Calculated properties

compound, functional, remark, reaction threshold energy from thermochemistry at 0 K [eV]
gas-phase dissociative ionization e⁻ + W(NtBu)(NMe2)2 → W(NtBu)(NMe2) + NMe2⁺ (rearranged) + 2 e⁻, ωB97M-V//ωB97X-D3(BJ), not checked against measurements; a ground state's spin is unsure, 9.85
gas-phase dissociative electron attachment e⁻ + La(NH2)(OEt)2 → La(OEt)2 + NH2⁻, r2SCAN-D4//ωB97X-D3(BJ), not checked against measurements, 3.09
gas-phase dissociative electron attachment e⁻ + AsMe2(tBu) → AsMe(tBu)⁻ + CH3, CCSD(T)//ωB97X-D3(BJ), not checked against measurements, 1.84
gas-phase dissociative ionization e⁻ + ZnCpCl → ZnCp + Cl⁺ + 2 e⁻, CCSD(T)//ωB97X-D3(BJ), not checked against measurements, 17.31